Ir(111) with one fcc-bound O atom per four top-layer Ir atoms (2×2 periodicity), O atom (bonded to C; O-C 1.14 Å; one of 4 alike) of intact adsorbed dicobalt hexacarbonyl tert-butylacetylene, θ = 0.98 nm⁻² / r2SCAN+rVV10 (remark: at best metastable, as a reacted form is lower) / perpendicular height above the outermost heavy atom of the adsorbate-free substrate 4.1 Å
Si(111) with a full monolayer of Cl, one bound to each top Si atom, F atom (bonded to Si of the surface; F-surface Si 1.64 Å) of reacted XeF2 (split into Xe (with no bond to the surface) and 2 × F (on Si)), θ = 0.87 nm⁻² / r2SCAN+rVV10 (remark: other products may be lower) / perpendicular height above the outermost heavy atom of the adsorbate-free substrate -3.8 Å
clean MgO(100) slab, Cl atom (in Cl3Si; bonded to Si, and to Mg of the surface; Cl-Si 2.07 Å, Cl-surface Mg 2.68 Å) of the adsorbed product of the step Si2Cl6 → SiCl3* + SiCl3* (SiCl3 = trichlorosilyl), θ = 0.71 nm⁻² / r2SCAN+rVV10 (remark: the product may have lower forms) / perpendicular height above the outermost heavy atom of the adsorbate-free substrate 2.7 Å
bare (0001) face of beta-Si3N4, C atom (in C5MoO5; bonded to O and Mo, and to N of the surface; C-O 1.35 Å, C-Mo 2.46 Å, C-surface N 1.33 Å) of reacted Mo(CO)6 (split into C5MoO5 (on N and Si) and CO (on N and Si)), θ = 0.67 nm⁻² / r2SCAN+rVV10 (remark: the surface is metastable, as it has a lower form; other products may be lower) / perpendicular height above the outermost heavy atom of the adsorbate-free substrate 0.8 Å
clean InAs(110) slab, F atom (in F5W; bonded to W; F-W 1.90 Å; one of 4 alike) of the adsorbed product of the step WF6 → WF5* + F*, θ = 0.64 nm⁻² / r2SCAN+rVV10 (remark: the product may have lower forms) / perpendicular height above the outermost heavy atom of the adsorbate-free substrate 0.8 Å
fluorinated (-111) face of monoclinic-phase HfO2 carrying 18.3 fluorine atoms per square nanometer, F atom (bonded to Mo; F-Mo 1.81 Å) of intact adsorbed MoF6, θ = 0.76 nm⁻² / r2SCAN+rVV10 (remark: the surface is metastable, as it has a lower form; a bond of the surface opens) / perpendicular height above the outermost heavy atom of the adsorbate-free substrate 3.7 Å
clean TiN(100) slab, Al atom (in C4H10AlO; bonded to O and C, and to 2 N and 2 Ti of the surface) of the adsorbed product of the step AlMe2(OiPr) → AlMe(OiPr)* + Me*, θ = 0.86 nm⁻² / r2SCAN+rVV10 (remark: the program warned about the relaxation's electronic state; the product may have lower forms) / perpendicular height above the outermost heavy atom of the adsorbate-free substrate 1.7 Å